DFT results

zinc-blende gallium monoarsenide, substitutional vanadium impurity at the Ga site, charge -1, spin 3/2, about C3v symmetry, nucleus: As with 4 Ga at 2.44 to 2.45 Å, 6.31 Å from the atom with the most spin, mean of 3 alike; DD-PBE0 on HSE06 geometries (remark: rough, as it's sensitive to the k-mesh); eQV_zz/h at the ⁷⁵As nucleus -12.6 MHz